Calculated properties

At the PBE level, YSc2In3N6 (space group Cm) (+1.2% biaxial strain in the (001) plane) shows an a of 17.23 Å, a unit-cell parameter b of 3.368 Å, a c-axis length of 5.725 Å, a calculated density of 6.470 g/cm^3, an average nearest-neighbor distance of 2.293 Å and a shortest In nearest-neighbour distance of 2.295 Å.